With revPBE, we obtain for Ni2Zn3Si (space group Fd-3m, No. 227) (remark: doubtful) a density of states within about 0.4 eV of the Fermi level of 0.318 states/eV per atom. Calculations on a sheet of HfSSe (+1.5% biaxial strain in its plane) with DFT-LDA (remark: without LO-TO splitting) yield a highest zone-center phonon frequency of 304 cm-1. Calculations on Zr6AlSiC4 (space group P-6m2, No. 187) with PET-OMat-S (machine-learned potential) yield a volume of 16 Å³/atom. Calculations on ordered Sn0.2Ge0.4Si0.4 (space group R3m, No. 160) with DFT (PBE) yield a lattice constant a of 4.122 Å, a lattice constant c of 50.43 Å, a density of 4.297 g/cm³, a mean distance to the nearest neighbour of 2.467 Å, a shortest distance from Ge to its first shell of neighbours of 2.420 Å and a longest distance from Ge to its first shell of neighbours of 2.687 Å. Calculations on Pb2ZrRuO6 (space group P4/mmm, No. 123) with LAK (remark: doubtful) yield a largest spin moment on one atom of 1.568 μB. Calculations on ordered Ga0.75Al0.25P0.5As0.5 (space group Pmm2, No. 25) (uniaxial strain ∥ [001]: +2%, transverse dimensions constant) with GFN1-xTB (tight binding) yield an energy relative to the unstrained cell of 2.546 meV/atom and a uniaxial stress, positive in tension of 1.807 GPa. With DFT (PBEsol), we obtain for Ir2NiCuAl8 (space group C222, No. 21) a lattice constant a of 5.036 Å, a lattice constant b of 8.435 Å, a lattice constant c of 8.440 Å, a density of 6.692 g/cm³ and a mean distance to the nearest neighbour of 2.526 Å. With DFT (PBEsol), we obtain for ordered Hf0.25Zr0.75O2 (space group P-4m2, No. 115) (ε_[110] = -2%, uniaxial) an energy relative to the unstrained cell of 6.216 meV/atom and a uniaxial stress, positive in tension of -8.843 GPa.